Simulation summary

Calculations on AlNi4V (C2/m) with DFT (PBEsol) (remark: doubtful: it relaxed to a cell whose proportions differ from the given one's by over 8%) yield a bulk elastic modulus of 211 GPa.
Calculations on Cd2Ba2Se3SO16 (P1) with MACE-MPA-0 (machine-learned potential) yield a bulk elastic modulus of 40 GPa.
With DFT (PBEsol), we obtain for CuNi2Zr (I4/mmm) a bulk elastic modulus of 176 GPa.
With r2SCAN meta-GGA, we obtain for Hg2Cd2S3Se (Pm) a bulk elastic modulus of 57 GPa.
With MACE-MPA-0 (machine-learned potential), we obtain for SnAgScS3 (Cmcm) a bulk elastic modulus of 34 GPa.
Calculations on Sc2ZnN (Cmcm) with PET-MAD-S 1.6 (machine-learned potential) yield a bulk elastic modulus of 103 GPa.
With SevenNet-0 (machine-learned potential), we obtain for Ga4Fe6Si5Ge3 (Amm2) a bulk elastic modulus of 132 GPa.
Calculations on chalcopyrite zinc silicon diarsenide (I-42d) with PET-OMAD-S (machine-learned potential) yield a bulk elastic modulus of 71 GPa.
Calculations on In2Ag2AuPd2 (C2/m) with MACE-MPA-0 (machine-learned potential) yield a bulk elastic modulus of 85 GPa.
Calculations on PtLaGe2 (Cmcm) with PET-MAD-S 1.6 (machine-learned potential) yield a bulk elastic modulus of 87 GPa.
With MACE-MPA-0+D3(BJ) (machine-learned potential), we obtain for CuSc2LuO6 (P-1) a bulk elastic modulus of 170 GPa.
Calculations on Ga2SnI6 (R3) with rVV10 yield a bulk elastic modulus of 14 GPa.
With r2SCAN meta-GGA, we obtain for ZnAg2Sr2 (C2/m) a bulk elastic modulus of 37 GPa.
Calculations on Al2Pt3Ca (P6/mmm) with vdW-DF2 yield a bulk elastic modulus of 109 GPa.
With PET-OMat-S (machine-learned potential), we obtain for Bi2ScSeS3Cl (Cm) (remark: doubtful: it relaxed to a cell whose proportions differ from the given one's by over 8%) a bulk elastic modulus of 30 GPa.
With PET-OMAD-S (machine-learned potential), we obtain for W2NbTa (P4/mmm) a bulk elastic modulus of 225 GPa.